Crystal  Symmetry  System  Functional  Remark  Energy of substitution [eV]
MgY2Rh4P3  C222  Sb substituting for P (8-fold site), 1 in 9  HSE06  doubtful: it includes the strain energy of another functional's geometry  0.32